DFT results

hexagonal chromium disilicide, +0.5% uniaxial strain along [0001]
functional: DFT (r2SCAN)
lowest Γ-point phonon frequency excluding acoustic modes (imaginary reported as negative): 210.4 cm^-1

monoclinic Cu<sub>2</sub>HgGeSTe<sub>3</sub> (space group #8)
functional: MACE-MPA-0 (machine-learned potential)
compression modulus: 43 GPa

tetragonal ordered Fe<sub>3</sub>Ge<sub>0.5</sub>Sn<sub>0.5</sub> (space group #123)
functional: DFT (PBEsol)
ΔH<sub>f</sub>: -0.05 eV atom⁻¹

tetragonal Ta<sub>2</sub>IrGe<sub>2</sub> (space group #127)
functional: vdW-DF-cx
average DOS within approximately ±0.2 eV of the Fermi level: 0.799 states/eV per atom

hexagonal ZrNiSi (space group #186), on the lattice of ZrPdSi
functional: DFT (PBEsol)
average DOS within approximately ±0.2 eV of the Fermi level: 0.270 states/eV per atom

monoclinic LiScTaCoCu<sub>2</sub>Al<sub>3</sub> (space group #6)
functional: DFT (r2SCAN)
volume: 15.0 Å³ per atom

monoclinic C<sub>12</sub>H<sub>12</sub>S<sub>4</sub> (space group #14), at 4 GPa
functional: DFT-LDA
effective mass of electrons: 4.91 mₑ

orthorhombic AgAu<sub>4</sub>PbSn<sub>2</sub> (space group #25)
functional: SG4
volume: 20.7 Å³ per atom

Ti4Se7Te (space group P3m1)
functional: r2SCAN+SOC
calculated E<sub>g</sub>: 0.00 eV

tetragonal LiCu<sub>2</sub>InTiSe<sub>4</sub> (space group #111)
functional: TPSS
calculated E<sub>g</sub>^dir: 1.431 eV

tetragonal iron antimonate (FeSbO<sub>4</sub>) (space group #109)
functional: hybrid DFT (HSE06)
volume: 11.0 Å³ per atom

monoclinic Mn<sub>2</sub>Pt<sub>3</sub>Ni<sub>2</sub> (space group #8)
functional: PBEsol+DMFT
highest long-lived on-site d-electron moment in the paramagnetic (PM) phase: 3.866 μ_B
largest instantaneous d-electron local moment: 3.974 μ_B

ScPtAg2 (space group P4/mmm)
functional: SevenNet-0 (machine-learned potential)
remark: without LO-TO splitting
top zone-centre optical mode: 184 cm^-1

tetragonal RbTl<sub>2</sub>TaSe<sub>4</sub> (space group #121)
functional: rVV10
effective mass of electrons: 1.03 mₑ

CdPbCu4O6 (space group Pmm2)
functional: rMS-RPBEl
calculated E<sub>g</sub>: 0.00 eV

hexagonal molybdenum digermanide (MoGe<sub>2</sub>) (space group #180)
functional: hybrid DFT (HSE06)
remark: doubtful: it includes the strain energy of another functional's geometry
ΔH<sub>f</sub>: -0.12 eV atom⁻¹